Computed values

When an O atom (bonded to 3 In and 1 Zn; 3.50 Å from the defect) at an O vacancy holding one H (charge +1; as H on metal; the missing O was bonded to 4 In; nearest metals In at 2.0 Å, In at 2.1 Å, In at 2.2 Å, In at 2.8 Å and In at 3.7 Å) in amorphous mixed oxide of indium, gallium and zinc in the atomic proportions 4:1:1 is calculated with r2SCAN (remark: such values missed their lab check; a learned potential made the glass), the ¹⁷O quadrupole coupling constant (C_Q) is 1.50 MHz and the electric field gradient asymmetry parameter is 0.46.

When vacant O site in amorphous In–Ga oxide (In:Ga = 2:1) (realization no. 7 of the 180-atom cell) is calculated with DD-PBE0 + transition-state theory with r2SCAN prefactors (remark: a learned potential made the glass; not checked against measurements; corrected for the glass's own relaxation), the log10(D [cm²/s]) (q = +2, T = 100 °C) is -19.3, the log10(D [cm²/s]) (q = +2, T = 200 °C) is -15.4, the log10(D [cm²/s]) (q = +2, T = 300 °C) is -12.8 and the log10(D [cm²/s]) (q = +2, T = 400 °C) is -11.0.